Crystal; Method; Remark; E_segr vs the solute in its ground-state site in bulk Ru (<0 = bound) [eV]
Pd diffusion along the Σ7 (21-30)[0001] symmetric tilt grain boundary in hcp Ru; PBEsol; the same calculation in r2SCAN missed its lab check; -0.76